DFT results

DFT-PBEsol gives LiO3Ta (P4/mbm) an electron effective mass of 0.44 m_e.
DFT-PBEsol predicts that AlLaO3 (Imma) (+2.4% isotropic strain within the (001) plane) has an electron effective mass of 0.65 m_e.